First-principles data

HSE06 on r²SCAN geometries run on non-crystalline Ga-Zn oxide of metal composition Ga:Zn = 2:1, Ga atom (with a share of the trapped electrons; neighbours O at 1.87, 1.92 and 1.93 Å; nearest metal Ga at 2.52 Å; 1.55 Å from the defect) at an O vacancy (charge 0; the missing O was bonded to 2 Ga and 1 Zn; nearest metals Ga at 1.5 Å, Ga at 1.6 Å, Zn at 2.4 Å, Zn at 3.1 Å and Ga at 3.2 Å) (remark: such values missed their lab check; a learned potential made the glass) finished: quadrupole coupling C_Q of ⁷¹Ga = -18.6 MHz, field-gradient asymmetry η = 0.77
LAK on r²SCAN geometries run on amorphous In-Ga oxide (In:Ga = 1:5), Ga atom (bonded to 4 O at 1.81 to 1.86 Å), defect-free, quenched sample 5 (remark: such values missed their lab check; a learned potential made the glass; the sign means little, as η is near 1) finished: quadrupole coupling C_Q of ⁷¹Ga = -20.4 MHz
r2SCAN run on cubic Al3GaP4 [P-43m, #215], H replacing P (H(P)), an ordered alloy finished: Bader charge of the H atom (defect charge +2) = -0.80 e, Bader charge of the H atom (defect charge 0) = -0.84 e, Bader charge of the H atom (defect charge -1) = -0.87 e, Bader charge of the H atom (defect charge -2) = -0.88 e
r²SCAN+rVV10 run on freestanding (010) film of orthorhombic TiO2 (brookite, space group Pbca) with a thickness of 6 cation layers, indexed on a 9.2 × 5.4 × 5.1 Å cell, with 2 H2O taken up on each face per 47 Å² cell (remark: not checked against measurements) finished: surface stress along the cell's 5.12 Å edge (positive if tensile) = -0.24 N/m, surface stress perpendicular to the cell's 5.12 Å edge (positive if tensile) = -0.63 N/m, magnitude of the shear surface stress along the cell's 5.12 Å edge = 0.04 N/m
r²SCAN+rVV10 run on Ge(111), with one H on each top Ge atom, etch step (*Ge)GeH2Cl + HF(g) → *GeH + GeH2ClF(g) (HF breaking the last Ge-Ge back bond), 1.25 nm² cell finished: change in the cell's outward dipole (at the transition state, from the surface before the step) = -0.06 e Å, Hirshfeld charge of the reacting F atom (at the transition state) = -0.13 e, Hirshfeld charge of the reacting H atom (at the transition state) = 0.07 e, change in the cell's outward dipole (after the step, with any gaseous product gone, from the surface before the step) = 0.17 e Å
LAK with a full core hole on r²SCAN geometries run on a-In–Ga–Zn–O with cation ratio In:Ga:Zn = 1:4:1, O atom (of a hydroxyl; neighbours Zn at 1.91 Å (which has 4 O), In at 2.18 Å (6 O); H at 0.973 Å; 0.97 Å from the defect) at interstitial H (charge +1; as a hydroxyl; nearest metals Zn at 2.4 Å, Ga at 2.6 Å, In at 2.7 Å, Ga at 2.9 Å and Ga at 3.3 Å) (remark: such values missed their lab check; a learned potential made the glass) finished: shift of the onset of the O K-edge absorption (relative to the same atom without the defect) = 1.17 eV, shift of the centroid of the O K-edge absorption (relative to the same atom without the defect) = 0.62 eV
PBE0-D3(BJ)/SMD//B3LYP-D4 with no outer waters run on the aqueous conversion of [Mn(C2O4)2(H2O)2]²⁻ (distorted octahedral, sextet, ligand bound by 4 carboxyl O) to [Mn(C2O4)2(H2O)3]²⁻ (octahedral, sextet, ligand bound by 3 carboxyl O), balanced by liquid water; ligand, in any protonation state: oxalate (remark: not checked against measurements) finished: standard Gibbs energy change at 25 °C = 24.0 kJ/mol
LAK on r²SCAN geometries run on amorphous Ga-Zn oxide (Ga:Zn = 1:5), O atom (bonded to 4 Zn; 3.44 Å from the defect) at interstitial H (charge -1; as H on metal; nearest metals Zn at 1.7 Å, Zn at 1.8 Å, Zn at 2.9 Å, Zn at 3.0 Å and Ga at 3.1 Å) (remark: such values missed their lab check; a learned potential made the glass; usually not the lowest form at this charge) finished: quadrupole coupling C_Q of ¹⁷O = 2.45 MHz
r²SCAN+rVV10 run on SiH2(NEt2)2 adsorbed on bare InP(110), coverage 0.51 per nm², intact finished: shortest bond from adsorbate N to surface In = 2.41 Å, largest change in Si-N bond length on adsorption = 0.088 Å, largest change in C-N bond length on adsorption = 0.033 Å, largest change in Si-H bond length on adsorption = -0.017 Å
r²SCAN+rVV10//rev-vdW-DF2 run on Ru(PF3)5 on CO/Ru(0001) at a precoverage of 5.7 CO/nm², 1.59 nm² cell (remark: the same calculation in rev-vdW-DF2 missed its lab check on clean surfaces) finished: adsorption energy (negative if bound) = -0.91 eV, change in adsorption energy from the clean surface (positive if weaker) = -0.12 eV
r²SCAN+rVV10 run on fluorine-terminated bixbyite-type In2O3(111) with a F surface density of 3.4 nm⁻², ligand transfer F* + SiBr4 → Br* + SiFBr3, which hands Br to a top In atom (originally bonded to 3 O and 3 F), 1.78 nm² cell (remark: not checked against measurements; the reagent may bind far more strongly at the surface's O) finished: adsorption energy before reaction (negative if bound) = -1.01 eV
HSE06 on r²SCAN geometries run on amorphous Ga-Zn oxide (Ga:Zn = 1:2), O atom (bonded to 2 Ga and 2 Zn; 2.79 Å from the defect) at an O vacancy holding one H (charge +1; as H on metal; the missing O was bonded to 1 Ga and 2 Zn; nearest metals Ga at 1.7 Å, Zn at 2.0 Å, Zn at 2.1 Å, Ga at 3.0 Å and Zn at 3.4 Å) (remark: such values missed their lab check; a learned potential made the glass) finished: quadrupole coupling C_Q of ¹⁷O = 2.66 MHz
r²SCAN+rVV10 run on H-terminated GaN(000-1), reaction GaH(g) → GaH* (adsorption of a growth species), H on three top atoms in four, 1.05 nm² cell (remark: not checked against measurements) finished: adsorption energy (negative if bound) = -1.58 eV
binary-encounter-Bethe (BEB) theory on G0W0 levels//ωB97X-D3(BJ) run on gaseous GeClI3, name: chlorotriiodogermane (remark: not checked against measurements) finished: electron-impact ionization rate coefficient (Maxwellian electrons, kT = 2 eV) = 9.9e-16 m³/s, electron-impact ionization rate coefficient (Maxwellian electrons, kT = 3 eV) = 7.6e-15 m³/s, electron-impact ionization rate coefficient (Maxwellian electrons, kT = 5 eV) = 4.4e-14 m³/s, electron-impact ionization rate coefficient (Maxwellian electrons, kT = 10 eV) = 2e-13 m³/s
CCSD(T)//ωB97X-D3(BJ) run on the gas-phase dissociation WOCl4(AsH3) → WOCl3(AsH3) + Cl (remark: not checked against measurements; some of this molecule's thresholds have a large triples correction) finished: bond dissociation energy at 0 K = 2.50 eV
harmonic transition-state theory on r²SCAN+rVV10//rev-vdW-DF2 run on step Al(CH3)(ad) + H(ad) → Al(ad) + CH4(ad) on the Al termination of Ni2Al3(10-11) (remark: the same calculation in rev-vdW-DF2 missed its lab check on barriers) finished: log10 of the forward rate constant in s⁻¹ (200 °C, per site at unit coverages) = -7.2, log10 of the forward rate constant in s⁻¹ (300 °C, per site at unit coverages) = -3.7, log10 of the forward rate constant in s⁻¹ (400 °C, per site at unit coverages) = -1.2, log10 of the backward rate constant in s⁻¹ (300 °C, per site at unit coverages) = -1.5
RPBE//rev-vdW-DF2 run on NH2 on Ir(211) in the presence of preadsorbed Cp (1.6 × 10¹⁴ cm⁻²), 1.82 nm² cell (remark: the same calculation in rev-vdW-DF2 missed its lab check on clean surfaces; the clean surface's cell may differ in width) finished: change in adsorption energy from the clean surface (positive if weaker) = 0.22 eV
r²SCAN+rVV10 run on silicon-rich hydrogenated amorphous silicon nitride (SiN:H) with 13% H (modelled as Si52N56H16), reaction Si-H + NH3 → Si-NH2 + H2 of one molecule with one Si-H bond, at one 1.48 Å bond picked as typical, with the attacked Si bonded to H at 1.48, N at 1.75, N at 1.77 and Si at 2.41 Å, and the leaving H to 1 Si (remark: barely checked against measurements; the glass is a bond-switching model; other bonds change too; probably about 0.2 eV too low, to judge by coupled cluster on molecules; includes the molecule's move from another atom, where it may react more easily) finished: activation barrier (from the molecule's lowest state beside the bond) = 2.07 eV
LAK on r²SCAN geometries run on a-InGaZnO4, O atom (bonded to 1 In, 1 Ga and 1 Zn; 2.95 Å from the defect) at an O vacancy holding one H (charge -1; as H on metal; the missing O was bonded to 1 In, 2 Ga and 1 Zn; nearest metals Zn at 1.9 Å, Ga at 1.9 Å, In at 2.5 Å, Ga at 2.9 Å and Ga at 3.1 Å) (remark: such values missed their lab check; a learned potential made the glass; it may ionize in a larger cell; metals trap two of the electrons, and in HSE06 such forms are almost never as stable as charge +1; includes a lasting rearrangement of the glass) finished: quadrupole coupling C_Q of ¹⁷O = 4.86 MHz
PBE0-D3(BJ) on r²SCAN+rVV10 geometries run on La2Si2O7 (amorphous), reaction Si-O + HBr → Si-Br + H-O of one molecule with one Si-O bond, at one 1.66 Å bond picked for a low transition state, with the attacked Si bonded to 4 O, and the leaving O to 2 Si at an angle of 123° to the bond (remark: a learned potential made the glass; the highest of 2 saddles) finished: theoretical gap of the cell at Γ (at the transition state) = 6.64 eV
rev-vdW-DF2 run on uncoated beta-Mo2N(001), ordered monolayer of the amine C4H11N (R-NH2 → RNH2*, R = butyl), 3.69 molecules per nm², 2 per cell (remark: not checked against measurements; r2SCAN+rVV10's magnetism here may be an artefact; the uncoated surface has a lower, rebuilt form) finished: reaction energy per molecule (from the uncoated surface and the gas, negative if favourable) = -1.44 eV, reaction energy per area (from the uncoated surface and the gas, negative if favourable) = -5.3 eV/nm²
B3LYP-D4/C-PCM run on the aqueous cleavage of the Si-N bond of Si(NH2)2(OH)-N(SiH3)2 (a cluster model of silicon nitride) by OH⁻ with N(CH3)4⁺, 3 further explicit waters, etchant at 1 mol/L, its parts already together, associative path (remark: this method missed its lab check; ωB97M-V's Si-N barriers are far below those from measured etch rates) finished: Gibbs energy rise at 25 °C (between the two points that set ωB97M-V's barrier) = 83.1 kJ/mol
HSE06 on r²SCAN geometries run on amorphous In-Zn oxide (In:Zn = 1:2), Zn atom (bonded to 4 O; to 5 O without the defect; 3.57 Å from the defect) at an O vacancy with one H 2.6 Å away (charge -1; as H on metal; the missing O was bonded to 2 In and 1 Zn; the metals nearest to the vacant site are Zn at 1.7 Å, In at 1.7 Å, In at 1.9 Å, In at 3.2 Å and Zn at 3.7 Å) (remark: such values missed their lab check; a learned potential made the glass; metals trap two of the electrons, and in HSE06 such forms are almost never as stable as charge +1) finished: quadrupole coupling C_Q of ⁶⁷Zn = -17.5 MHz
RPBE//r²SCAN+rVV10 run on F-terminated m-ZrO2(-111) (18.0 F nm⁻²), reaction Zr(HCOO)2* + 2 F* → Zr vacancy + ZrF2(HCOO)2(g) at a top Zr atom (originally bonded to 6 F; already out on the surface, 6.4 Å from its lattice site), in a rebuilt form of the surface, 1.33 nm² cell (remark: not checked against measurements; includes a rearrangement of the surface; the surface has many rebuilt forms, and lower ones may exist; the surface is metastable, as it has a lower form) finished: desorption energy of the etch product = 0.22 eV
DD-r²SCAN run on alpha-quartz O2Si, H–N defect pair (H(i)–N(O)), net spin 1 μB at charge -1 and 0 μB at charge -2, in a metastable form at charge -2 (remark: one charge is never the lowest (negative U); the pair isn't bound at some charges) finished: mass-weighted displacement ΔQ between the charge states (-1/-2) = 5.60 amu^½ Å, largest displacement of an atom between the charge states (-1/-2) = 0.85 Å
transition-state theory on rev-vdW-DF2//r²SCAN+rVV10 run on AlN(10-10) with NH2 and H coadsorbed on all surface Al and N sites, respectively (one per site), reaction N-H* + Ti(OiPr)4 → N-Ti(OiPr)3* + iPrOH (first ligand exchange), 0.93 nm² cell (remark: r2SCAN+rVV10 missed its lab check on barriers; crowded by its periodic images; the products lie above the transition state) finished: log10 of the rate constant of crossing the barrier in s⁻¹ (from the adsorbed state, 100 °C) = 3.1, log10 of the rate constant of crossing the barrier in s⁻¹ (from the adsorbed state, 200 °C) = 5.0, log10 of the rate constant of crossing the barrier in s⁻¹ (from the adsorbed state, 300 °C) = 6.2, log10 of the rate constant of crossing the barrier in s⁻¹ (from the adsorbed state, 400 °C) = 7.1
r2SCAN run on zinc-blende AsGa, vacancy–N defect pair (V(As)–N(As)), charge +3, Cs symmetry, local vibrational mode: the highest of 3, mainly a stretch of Ga-N finished: harmonic wavenumber = 534 cm-1, harmonic wavenumber (64-site cell, one k-point) = 540 cm-1, harmonic wavenumber (¹⁵N in place of ¹⁴N at the defect's N) = 518 cm-1
PBEsol on HSE06 geometries run on monoclinic HfO2, Cu–Sr defect pair (Cu(i)–Sr(Hf)), charge +2, spin 1/2, about C1 symmetry, nucleus: O with 1 O at 2.09 Å and 4 Hf at 2.15 to 2.45 Å, 2.09 Å from the atom with the most spin finished: isotropic ¹⁷O hyperfine coupling a = -53.6 MHz, axial ¹⁷O hyperfine coupling b (A∥ = a + 2b) = -59.7 MHz, quadrupole coupling eQVzz/h of ¹⁷O = -5.22 MHz, net spin on the atom (in its Voronoi cell) = 0.374 electrons
rev-vdW-DF2 run on uncoated NiAl(110) substrate, ordered monolayer of the carboxylic acid C8H8O2 (R-COOH → RCOO* + ½ H2, R = benzyl), 4.33 molecules per nm², 2 per cell (remark: this kind of calculation missed its lab check) finished: monolayer thickness (from the uncoated surface's top atom to the molecules', not counting H) = 7.4 Å
HSE06+D3(BJ) run on O vacancy near the a-Al2O3/monolayer-WSe2 interface, 4.9 Å into the amorphous Al2O3 from interface 2, at a site bonded to 3 Al (remark: one site in one model; a metastable level; this method missed its lab check; includes rebonding) finished: vertical level above valence band of monolayer WSe2 (charge +1 to 0) = 2.04 eV, relaxation energy after the vertical transition (charge +1 to 0) = 1.45 eV, vertical level above valence band of monolayer WSe2 (charge 0 to +1) = -0.56 eV, relaxation energy after the vertical transition (charge 0 to +1) = 1.15 eV, mass-weighted displacement ΔQ between the charge states (+1/0) = 5.4 amu^½ Å
PBEsol + Landauer transport run on Ru on the Sc site at the Σ11 (113)[1-10] symmetric tilt GB in L1_2 Al3Sc, 1.81 solute atoms per nm² (remark: the same calculation in r2SCAN missed its lab check on pure metals' clean boundaries; may not be converged) finished: specific resistance added to the clean boundary's = 0.26 fΩ m², specific resistance = 1.98 fΩ m², mean electron reflection probability = 53.2 %, Landauer conductance per area = 0.2692 ×10¹⁵ S/m²
HSE06 ΔSCF run on SiO2/4H-SiC(1-100), Si atom (bonded to 3 C at 1.85 to 1.92 Å; 1.9 Å from the defect's centre; 5.6 Å into the 4H-SiC from the interface) at a C vacancy (charge 0; 5.6 Å into the 4H-SiC from the interface) in a stack (remark: atoms' shifts narrowly missed their lab check; one small model of the interface; the frozen core made Si's shifts 12% too large in test molecules) finished: core-level Si 2p binding-energy shift (relative to the mean line inside the 4H-SiC without the defect) = -0.54 eV